{"formula": "K8LiAlP4", "sg": "C2/m", "xc": "GGA-PBE", "atomic volume [Å³ per atom]": 36}
{"formula": "BaPd2P2", "sg": "I4/mmm", "case": "relaxed from C2/m", "xc": "r²SCAN", "relative total energy (P4/mmm phase taken as zero) [meV per atom]": 45.68}